We ran RPBE-D3//r2SCAN+rVV10 on SiCl4 on hydroxyl-covered α-Al2O3 (0001) with μ1-OH and bridging OH densities of 5.1 and 5.1 nm⁻², respectively (coverage 0.73 per nm², intact) (remark: not checked against measurements; at best metastable, as a reacted form is lower in r2SCAN+rVV10) and found that its binding energy to the surface (negative if bound) is -0.15 eV.